According to GGA-PBEsol, orthorhombic VNb$_3$CN$_2$ (Immm) has a mean atomic volume of 11.3 A^3/atom. According to vdW-DF3-opt1, hexagonal AlCuNiNb (P$\bar{6}$m2) has a mean atomic volume of 13.7 A^3/atom. According to LDA, Al2BiSbTe4 (P2/m, #10) has a mean atomic volume of 27.1 A^3/atom. According to r2SCAN+D3(BJ)-ATM, 211 MAX phase AlV$_2$C (-1% uniaxial strain along [11-20]) has a mean atomic volume of 11.6 A^3/atom. At the vdW-DF-cx level, trigonal Zn$_5$MgO$_6$ (P$\bar{3}$m1) (at 3 GPa) shows a mean atomic volume of 9.6 A^3/atom. According to r2SCAN-L, tetragonal InZn$_2$Ti$_3$ (P4/mmm) has a mean atomic volume of 16.5 A^3/atom. According to HSE, orthorhombic RhNiMnSc (Pmmm) has a mean atomic volume of 15.0 A^3/atom. At the GGA-PBEsol level, Ba2SrAs2 (P-3m1) shows a mean atomic volume of 35.0 A^3/atom.